According to ωB97M-V//ωB97X-D3(BJ), gaseous As(SiH3)2 (name: bis(silyl)arsenic) has a contribution of arsenic 4p atomic orbitals to the molecular orbital that loses an electron on vertical ionization of 88 %, a contribution of hydrogen 1s atomic orbitals to the molecular orbital that loses an electron on vertical ionization of 10 % and an rms radius of the orbital vacated by ionization without geometry relaxation of 1.7 angstrom.

According to transition-state theory on r2SCAN+rVV10, the reaction [C2H3O2]* + MoCl5 → Cl* + [C2H3O2]MoCl4* at a full inhibitor layer of acetic acid (bound by AcOH → C2H3O2* + ½ H2; 6.7 per nm²), less one molecule per cell, on clean Cu(111) (1.48 nm² surface unit cell, gas-phase pressure of 10 Pa) (remark: not checked against measurements; from a constrained structure, not a true saddle; the adsorbed precursor is ionized, so this holds only at about one per cell; the rate leaves out the wait in a deeper state, so may be far too fast; the top may be a constrained point on the way into the layer; with estimated vibrations) has a log10 of the forward prefactor in s⁻¹ at 400 °C, with the adsorbed state as the initial state of 12.2 and a base-10 logarithm of the unimolecular rate constant from the adsorbed state in s⁻¹ at 400 °C of 10.3.

According to B2GP-PLYP-D3(BJ)//ωB97X-D3(BJ), gaseous TaCl(NMe2) (name: chloro(dimethylamido)tantalum) (remark: not checked against measurements; a ground state's spin is unsure; spin-contaminated) has an EA (vertical) of 0.56 eV.

According to r2SCAN-D4//ωB97X-D3(BJ), the splitting of a free FeH(CO)₃ molecule into neutral Fe(CO)₃ and H fragments (remark: not checked against measurements) has a BDE(0 K) of 2.59 eV.

According to DFT (LDA), a rutile cell of 8 TiO₂ formula units in which silicon replaces 1 of the titanium atoms (pseudomorphic (101) layer on IrO₂, P1̄ symmetry) (remark: not checked against measurements) has a strain energy relative to the unstrained cell of 4.4 meV per formula unit, an average in-plane normal stress (positive in tension) of 0.6 GPa, an in-plane strain imposed via the basal lattice parameter (positive = tensile) of -1.48 % and an in-plane epitaxial strain applied through c (positive for tension) of 8.46 %.

At the RPBE level, CaNiN in P4₂/mmc (remark: not checked against measurements) shows a total EPC strength λ of 0.0686, a λ_tr along the a axis of 0.0688, a transport electron-phonon coupling strength λ_tr for current along c of 0.0791 and an ω_ln (log-averaged phonon frequency) of 29.7 meV.

At the RPBE//r2SCAN+rVV10 level, the reaction SnH2* → Sn* + H2(g) (elimination from an adsorbed fragment; the group's H leaves with one of its own H atoms) bridging neighbouring atoms of two dimers in one row (Si and Si) on H-terminated Si(001)-2×1 (except at the reaction site) (2.36 nm² supercell) (remark: not checked against measurements; includes a rearrangement after desorption) shows a gaseous product desorption energy of -0.37 eV.

According to HSE06-D3(BJ)//r2SCAN+rVV10, the reaction O-[C3H7Cl2Si]* + HfCp(NMe2)3 → O-Hf(C5H5)(NMe2)2* + [C3H7Cl2Si]NMe2* (HfCp(NMe2)3 = (cyclopentadienyl)tris(dimethylamido)hafnium) at a full inhibitor layer of trichloro(propyl)silane (bound by Si(nPr)Cl3 + H* → SiC3H7Cl2* + HCl; 2.5 per nm²), less one molecule per cell, on a-HfO₂ with a surface OH coverage of 6.7 per nm² (1.19 nm² supercell) (remark: not checked against measurements; one patch of a glass that a learned potential made; other bonds change too) has an energy of the adsorbed products relative to the separated reactants of -1.02 eV.